Calculated properties

compound, symmetry, system, method, substitution energy E_sub [eV]
PbSiGe2, R3m, "Bi substituting for Pb, 1 in 7", PET-MAD-S 1.6 (machine-learned potential), 0.15
ordered AlSb0.75As0.25, #215, "Si at the Sb position, sublattice concentration 1/12", PBEsol, 1.01